La₃MgN (space group Cmmm) | r2SCAN+rVV10 | L* 80 | redness (a*) 1 | yellowness (b*) 6 | chroma (C*ab) 6
YRh₂Sb (space group P2₁/m) | DFT-r2SCAN | L* 74 | redness (a*) 0.00 | yellowness (b*) 2 | chroma (C*ab) 2